PBEsol on r2SCAN+rVV10 geometries predicts that a Pca2_1 Hf$_{0.5}$Zr$_{0.5}$O$_{2}$ (001) slab in vacuum (6 cation layers) (polar axis c, Hf and Zr in alternate planes, 1×2 cell, with 2 × (OH⁻ added on the positive face and H⁺ added on the negative face), doped with 1 Sr for Hf and 1 O vacancy per 53 Å² cell, dopants in the outermost cation layer at the polarization's positive face) (remark: not checked against measurements; includes a lasting rearrangement of the host) has a solution energy (taking up rock-salt SrO and giving off monoclinic HfO2) of -1.283 eV per Sr.
PBEsol on r2SCAN+rVV10 geometries gives a slab model of the tetragonal ZrO$_{2}$ (101) surface (P42/nmc, free-standing, 6 cation layers) (indexed on a 3.6 × 3.6 × 5.2 Å cell, bare, doped with 1 Sr for Zr and 1 O vacancy per 45 Å² cell, dopants in the outermost cation layer) (remark: not checked against measurements) a solution energy (taking up rock-salt SrO and giving off monoclinic ZrO2) of -1.745 eV per Sr and a change on doping in the vacuum-level step (face near the dopants minus far face) of -0.78 eV.